Calculated properties

DFT (PBEsol) run on Cr4VTi (space group No. 216) finished: density of states within about 0.2 eV of the Fermi level = 0.729 states/eV per atom, shear modulus (Hill average) = 84.17 GPa, Young's modulus (Hill average) = 225.1 GPa, elastic constant C11 = 329.4 GPa, elastic constant C12 = 180.5 GPa, elastic constant C44 = 91.37 GPa
BLYP run on WCo (space group Pmma) finished: density of states within about 0.2 eV of the Fermi level = 0.855 states/eV per atom, mean Fermi velocity = 3.897 10⁵ m/s